Calculated properties

FeRhIr in I4mm / r²SCAN / calculated band gap with spin-orbit coupling: 0.00 eV
BaAuBi3 in Pmn21 / r²SCAN+rVV10 / calculated band gap with spin-orbit coupling: 0.00 eV
ThRhAs in P63mc / HSE / calculated band gap with spin-orbit coupling: 0.00 eV
Ca2PdAu3In2 in P3m1 / r²SCAN / calculated band gap with spin-orbit coupling: 0.00 eV